Simulation summary

formula, space group, method, remark, energy relative to the I4/m structure [meV/atom]
tetragonal TiPbO3, #99, SevenNet-0 (machine-learned potential), doubtful: it relaxed to a cell whose proportions differ from the given one's by over 8%, 5.65
Li6NBr3, #12, MS2, doubtful: it includes the strain energy of another functional's geometry, -5.83
rutile VO2, P42/mnm, PET-OMat-S (machine-learned potential), doubtful: it relaxed to a cell whose proportions differ from the given one's by over 8%, -52.06